## rhombohedral Cd5Se4Te (R3m)
PBEsol results
volume: 29.3 Å³/atom

## tetragonal CaCu3Si (I4mm)
PBEsol results
energy of formation: -0.22 eV/atom

## tetragonal LaPtAs (I41md)
r²SCAN results
volume: 22.7 Å³/atom

## cubic Li2TlAs (Fm-3m)
PBEsol results
shear modulus (Hill average): 24.42 GPa
Young's modulus (Hill average): 61.45 GPa
elastic constant C11: 92.61 GPa
elastic constant C12: 17.26 GPa
elastic constant C44: 18.14 GPa
Poisson's ratio (Hill average): 0.258